Crystal & Symmetry & Case & Theory & Density of states within about 0.4 eV of the Fermi level [states/eV per atom] \\
\hline
orthorhombic ordered WGe$_{0.5}$Si$_{1.5}$ & Amm2, no. 38 & Bi$_{\mathrm{Ge}}$ center, 25% Bi & DFT-PBE & 0.192 \\
trigonal In$_{2}$GaAs$_{2}$Sb & P3m1, no. 156 & - & DFT (LDA) & 0.075 \\